First-principles data

Q: What does LAK give for CrF2 (No. 14) (uniaxially strained by +2.25% along [100], zero transverse strain)?
A: The hole eff. mass (directional harmonic avg.) is 5.398 m_e and the largest local magnetic moment (spin contribution) is 3.745 μB.
As measured, unstrained CrF2 (distorted rutile, P21/c) has an ordered moment of 4 μB (for Cr).

Task: estimate the LDA result for YNbO4 (No. 14) (-1% biaxial strain parallel to (100)).
Answer: hole eff. mass (directional harmonic avg.) 3.637 m_e, energy difference ΔE with respect to the unstrained lattice 2.460 meV atom⁻¹ and mean biaxial stress (tension positive) -3.085 GPa

Task: estimate the GLLB-SC result for 1T-HfS2 (No. 164) (uniaxially strained by -2% along [1-100]).
Answer: hole eff. mass (directional harmonic avg.) 0.510 m_e

Q: What does GGA-PBEsol give for PbAl2O4 (No. 40) (remark: doubtful)?
A: The hole eff. mass (directional harmonic avg.) is 1.691 m_e.

Task: estimate the r²SCAN result for a sheet of Bi2S3 (on the lattice of Bi2Se3) (remark: doubtful).
Answer: hole eff. mass (directional harmonic avg.) 0.769 m_e

Q: What does WC give for In3AlP4 (No. 215) (-2.4% biaxial strain parallel to (001))?
A: The hole eff. mass (directional harmonic avg.) is 0.238 m_e, the energy difference ΔE with respect to the unstrained lattice is 9.240 meV atom⁻¹ and the mean biaxial stress (tension positive) is -2.511 GPa.

Task: estimate the r²SCAN result for LiBSiO4 (No. 82).
Answer: hole eff. mass (directional harmonic avg.) 2.289 m_e

Q: What does GLLB-SC give for B6N5P (R3) (-3.6% biaxial strain in the (0001) plane, other dimensions held)?
A: The hole eff. mass (directional harmonic avg.) is 0.774 m_e.

Task: estimate the GGA-PBEsol result for HfGeSi2O8 (Pm) (-1.5% biaxial strain in the (010) plane).
Answer: hole eff. mass (directional harmonic avg.) 1.545 m_e, energy difference ΔE with respect to the unstrained lattice 6.625 meV atom⁻¹ and mean biaxial stress (tension positive) -7.396 GPa

Task: estimate the GGA-PBEsol result for double perovskite Ba2CaWO6 (No. 225) (remark: doubtful).
Answer: hole eff. mass (directional harmonic avg.) 1.675 m_e

Q: What does mBJ give for BiScO3 (R3c) (-1.5% biaxial strain in the (0001) plane, other dimensions held)?
A: The hole eff. mass (directional harmonic avg.) is 1.924 m_e.

Q: What does r²SCAN give for Ca3BN2Br3 (R32) (+2% biaxial strain in the (0001) plane)?
A: The hole eff. mass (directional harmonic avg.) is 3.459 m_e, the energy difference ΔE with respect to the unstrained lattice is 2.867 meV atom⁻¹ and the mean biaxial stress (tension positive) is 0.978 GPa.

Q: What does GGA-PBEsol give for Al3P2As (No. 156) (applied [11-20]–[1-100] shear of +3.38%)?
A: The hole eff. mass (directional harmonic avg.) is 0.317 m_e, the energy difference ΔE with respect to the unstrained lattice is 3.607 meV atom⁻¹ and the τ is 1.613 GPa.

Task: estimate the rev-vdW-DF2 result for CsRbBiTlCl6 (No. 216).
Answer: hole eff. mass (directional harmonic avg.) 0.192 m_e

Q: What does PBE+D3(BJ) give for Si11GeN16 (No. 1)?
A: The hole eff. mass (directional harmonic avg.) is 1.426 m_e.

Task: estimate the r²SCAN+rVV10 result for BN (No. 42) (uniaxially strained by -3% along [010]).
Answer: hole eff. mass (directional harmonic avg.) 0.921 m_e, energy difference ΔE with respect to the unstrained lattice 1.639 meV atom⁻¹ and applied uniaxial stress (σ > 0 for tension) -1.470 GPa